DFT results

According to DD-r2SCANH, Na substituting for Sn in rutile SnO2 in P42/mnm (12.5% Na) has a calculated highest occupied to lowest unoccupied eigenvalue gap of 0.983 eV, a cell spin magnetic moment of 3 Bohr magnetons and a largest on-site spin moment of 0.520 Bohr magnetons. According to DFT (PBEsol), Al₂VO₅(001) in Cmcm (thickness t = 9.6 Å) has an ionisation energy of 4.97 eV. At the HSE06 hybrid DFT level, a neutral W vacancy in WPt6Ni in P4/mmm (32-atom cell, from the pure elements) (remark: doubtful: it includes the strain energy of another functional's geometry) shows an energy of formation of 1.84 eV. At the r2SCAN meta-GGA level, a neutral Mn vacancy in ZrMnGa5 in P4/mmm (28-atom cell) shows a DOS near E_F (about ±0.4 eV) of 0.375 states/eV per atom, a spin polarization ratio near the Fermi energy of -2.22 %, a cell spin magnetic moment of 8.094 Bohr magnetons and a largest on-site spin moment of 2.993 Bohr magnetons. According to PET-MAD-S 1.6 (machine-learned potential), Bi incorporated on the Te sublattice (Bi_Te) (site 3 of 4) in TiMo₃Te₈ in Pmm2 (substitution level 1/16) (remark: doubtful: it includes the strain energy of another functional's geometry) has a substitutional energy of 1.35 eV. According to DFT (PBEsol), the (10-10) surface of WCr2 in P63/mmc (12.4 Å film) has an electron work function of 4.53 eV. According to MACE-MPA-0 (machine-learned potential), Y₃MnAl₃Si₂ in P6̄2m (remark: not the ground state) has a mean atomic volume of 19.2 Å³ per atom. According to DFT-LDA, Cd substituting for Tl in TlO4Br in Pnma (1 in 4) (remark: doubtful) has a cell spin magnetic moment of 0.333 Bohr magnetons and a largest on-site spin moment of 0.046 Bohr magnetons. According to DFT (PBEsol), Ag incorporated on the Cu sublattice (Ag_Cu) in UCu₂As₂ in P3̄m1 (substitution level 1/12) has a substitutional energy of 0.40 eV. According to BLYP, Sn incorporated on the Ge sublattice (Sn_Ge) in Ba₂GeSe₄ in P2₁/m (substitution level 1/4) has a calculated max. energy gap near E_F of 1.575 eV and a calculated highest occupied to lowest unoccupied eigenvalue gap of 1.575 eV. At the SCAN+rVV10 level, Sc₂Pd₂Pt₂Zn₃ in Cm shows a DOS near E_F (about ±0.4 eV) of 0.319 states/eV per atom. At the r2SCAN meta-GGA level, the (11-20) surface of InGaO2 in R-3m (4.5 Å film) shows a ⟨d_NN⟩ of 1.956 Å, a film thickness (nucleus to nucleus) of 3.130 Å and a minimum distance between any two atoms of 1.812 Å.